Calculated properties

Bis(ethylcyclopentadienyl)ruthenium adsorbed on bare Rh(111) (0.99 nm² cell) was studied in r2SCAN+rVV10 (remark: crowded by its periodic images; r2SCAN+rVV10's magnetism here may be an artefact; the adsorbed molecule has a nearly broken bond), where its molecular adsorption energy (negative if bound) equals -2.64 eV.
Within r2SCAN+rVV10, the reaction Ru(tmm)(CO)3 → Ru(tmm)(CO)2* + CO* (Ru(tmm)(CO)3 = tricarbonyl(trimethylenemethane)ruthenium) at a full inhibitor layer of CF3C2H4SH (bound by CF3C2H4SH → C3H4SF3* + ½ H2; 5.7 per nm²) on bare (0001) face of ruthenium (lateral cell area: 1.57 nm²) (remark: not checked against measurements; from a constrained structure, not a true saddle; the inhibitors move aside, over an unknown barrier) is found to have a transition-state energy relative to the separated reactants of 5.39 eV, an E_TS − E_IS, with the adsorbed state as initial state (IS) of 5.70 eV and a TS energy on the inhibited surface relative to that on the uninhibited surface, each at its best site of 9.33 eV.